Calculated properties

[DFT (r2SCAN)] ScB4 in P4/mbm, (111) surface: work function = 3.72 eV
[DFT (r2SCAN)] TiNiZn₂ in Fm3̄m, (211)-oriented surface, spin polarization neglected: work function = 4.28 eV
[RPBE] Pd₄S in P4̄2₁c, (100)-oriented surface: work function = 4.96 eV
[DFT (r2SCAN)] Ti₂Ni in Fd3̄m, (100)-oriented surface: work function = 3.66 eV
[DFT (r2SCAN)] BaSrAuSi3 in Fmmm, (111) surface: work function = 2.95 eV
[DFT (r2SCAN)] CaGa₂P₂ in P6₃/mmc, (101̄0)-oriented surface: work function = 3.53 eV
[r²SCAN+rVV10] In₄As₃S in I4̄2m, (103)-oriented surface: work function = 4.10 eV
[DFT (r2SCAN)] NaCl-type ThN, (100)-oriented surface: work function = 2.23 eV; vs expt.: ThN (Fm-3m): work function = 3.1 eV
[r²SCAN+rVV10] La₅Pb₃ in P6₃/mcm, (0001)-oriented surface: work function = 2.75 eV
[DFT (r2SCAN)] Ti₂Mo₂C₃ in C2/m, (101)-oriented surface: work function = 4.10 eV
[r²SCAN+rVV10] Ba₃Sn₂ in R3̄, (0001)-oriented surface: work function = 2.27 eV
[DFT (r2SCAN)] CrFe₄ in Fmmm, (010)-oriented surface: work function = 4.83 eV
[DFT (r2SCAN)] La₄AgTe₃ in P2/c, (111)-oriented surface: work function = 2.82 eV
[DFT (r2SCAN)] ThCu2Si2 in I4/mmm, (103) surface: work function = 3.78 eV
[DFT (r2SCAN)] Sm₅TlGa₂ in I4/mcm, (112)-oriented surface: work function = 2.82 eV
[DFT (PBEsol)] Hf₂Al in I4/mcm, (112)-oriented surface: work function = 3.85 eV
[DFT (r2SCAN)] LiMgAg3 in P21/m, (11-3) surface: work function = 3.87 eV
[DFT (r2SCAN)] tetragonal WB, (105)-oriented surface: work function = 4.96 eV
[DFT (r2SCAN)] Pd2ZrIn in Fm-3m, (111) surface: work function = 4.55 eV
[DFT (r2SCAN)] Mg₃AuGa₃ in C2/m, (112̄)-oriented surface: work function = 3.87 eV
[r²SCAN+rVV10] La4Bi3Te in R-3m, (01-18) surface: work function = 3.32 eV
[rev-vdW-DF2] PtTe in R3̄m, (0001)-oriented surface: work function = 4.80 eV
[DFT (r2SCAN)] YGa₂ in P6/mmm, (112̄2)-oriented surface: work function = 4.02 eV
[DFT (r2SCAN)] Zr₈O₃N₂ in C2/m, (101)-oriented surface: work function = 3.42 eV